Calculated properties

compound	system	functional	remark	net spin on the atom (in its Voronoi cell) [electrons]
baddeleyite-type hafnium oxide	complex formed by substitutional tin on the hafnium site and substitutional silicon on the hafnium site, charge -1, spin 1/2, about C1 symmetry, nucleus: Hf with 7 O at 2.05 to 2.26 Å, 4.02 Å from the atom with the most spin	DD-PBE0 on HSE06 geometries	this charge is never the stable one	0.007